DFT results

hybrid DFT (HSE06) predicts that an O vacancy with 2 N in place of 2 O beside it near the interface of amorphous HfO2 on amorphous In2O3 (6.5 Å into the amorphous In2O3 from interface 1) (remark: one site in one model; shallow levels aren't counted; involves a charge at which two N have bonded as N2 or its anion; the defect moves or rebonds away from this site; includes a wider rearrangement of the stack) has a stable defect charge from VBM to CBM of amorphous In2O3 of 6 e.